Computed values

compound & symmetry & system & method & work function [eV] \\
\hline
MnNi2 & Immm & (101) surface & r²SCAN & 4.72 \\